DFT results

Compound; Space group; Method; Volume [Å³/atom]
Pt3TeS5; Cm; vdW-DF-cx; 19
MgAgF3; R-3; r2SCAN meta-GGA; 13